compound; space group; system; method; atomic volume [Å3/atom]
cubic magnesium fluorozirconate; -; -; PBE0; 15.9
Ni5Be4P; R-3m; -; DFT (r2SCAN); 9.1
Cs8Te; Fm-3m; no spin; DFT-PBE; 104.7
W3N5H3; R3m; -; hybrid DFT (HSE06); 9.2
Ti7B10C2; P-6m2; -; DFT-PBE; 8.9
YNi3Sn2; P6/mmm; -; DFT (r2SCAN); 17.3
Ba2YAsO6; Fm-3m; -; DFT (r2SCAN); 13.8
CuAl2PN4; I-42m; -; HSEsol; 9.8